Computed values

DFT (r2SCAN) predicts that a neutral O vacancy in Bi2Cu2O2SeS in P4mm (O-rich) has an energy of formation of 3.67 eV.
DFT (r2SCAN) gives V_Ga× in α-Fe6Ga5 (site 4i at 0.12 0 0.47, Ga-rich) an energy of formation of 1.42 eV.
DFT (r2SCAN) gives Vac_V× in cubic PrV2Al20 in Fd-3m (V-rich) an energy of formation of 2.00 eV.
r²SCAN+rVV10 gives V_C× in monoclinic C6H8CoO4 in C2/c (site 8f at 0.14 0.36 0.06, C-rich) an energy of formation of 0.71 eV.
r²SCAN+rVV10 gives V_Se× in orthorhombic GeAsSe in Pnna (Se-rich) an energy of formation of 1.66 eV.
r²SCAN+rVV10 predicts that a neutral Te vacancy in BaInAlTe4 in P4/nbm (Te-rich) has an energy of formation of 2.35 eV.
r²SCAN+rVV10 gives V_Ge× in α-GeS (Ge-rich) an energy of formation of 1.52 eV.
DFT (r2SCAN) gives V_Cu× in cubic ScCu4Sn in F-43m (Cu-rich) an energy of formation of 0.45 eV.
DFT (r2SCAN) predicts that a neutral Ag vacancy in Ag2Cr2TiSe6 in P-31m (Ag-rich) has an energy of formation of -0.13 eV.
DFT (r2SCAN) predicts that V_Mg× in tetragonal Sc2Mg2Cu2AuZn in P-4m2 (Mg-rich) (remark: ends as Zn on Mg's site beside a vacancy of Zn) has an energy of formation of 1.22 eV.
DFT (r2SCAN) predicts that V_Ti× in hexagonal Ti2Ga in P63/mmc (site 2a at 0 0 0, Ti-rich) has an energy of formation of 1.71 eV.
DFT (r2SCAN) gives V_Al× in rhombohedral Fe3AlC in R-3m (Al-rich) an energy of formation of 2.74 eV.